r2SCAN on HSE06 geometries predicts that Mg-site Os in MgO (charge -1, spin 1/2, about D4h symmetry, nucleus: Os with 6 O at 2.19 to 2.43 Å, part of the defect and with the most spin) (remark: transition-metal guests' couplings missed their lab check; the orbital term is left out, and may be large; the isotropic part lacks core polarization; in a test radical the isotropic part was over 25% off the all-electron value) has a ¹⁸⁹Os anisotropic hyperfine parameter b (A∥ = a + 2b) of 35.7 MHz.